Computed values

| formula | space group | functional | magnetization M [μ_B/atom] |
|---|---|---|---|
| ordered InI$_{0.5}$Br$_{0.5}$ | Amm2, orthorhombic | HSEsol | 0.0 |
| sodium vanadium oxide NaVO$_{2}$ | P3m1, trigonal | DFT (r2SCAN) | 0.0 |
| lead cobalt fluoride PbCoF$_{6}$ | R$\bar{3}$, rhombohedral | DFT (PBEsol) | 0.1 |
| NaCoAlH5 | P4/nmm | DFT (r2SCAN) | 0.0 |
| Mn2Cr3S6 | C2/m | DFT (r2SCAN) | 1.8 |
| LiHS | C2, monoclinic | DFT (r2SCAN) | 0.0 |
| lutetium cobalt germanide LuCo$_{4}$Ge$_{2}$ | P4$_{2}$/mnm, tetragonal | DFT (r2SCAN) | 0.9 |
| barium platinum sulfide BaPtS$_{3}$ | P6$_{3}$/mmc, hexagonal | r2SCAN+rVV10 | 0.0 |
| ordered Cd$_{0.75}$Zn$_{0.25}$S | P$\bar{4}$3m, cubic | DFT (r2SCAN) | 0.0 |
| sudovikovite (PtSe$_{2}$) | - | r2SCAN+rVV10 | 0.0 |
| lanthanum nickel copper arsenide LaNi$_{3}$Cu$_{2}$As$_{3}$ | Cmcm, orthorhombic | DFT (r2SCAN) | 0.0 |
| ordered PtSe$_{0.5}$S$_{0.5}$ | P$\bar{4}$m2, tetragonal | hybrid DFT (HSE06) | 0.0 |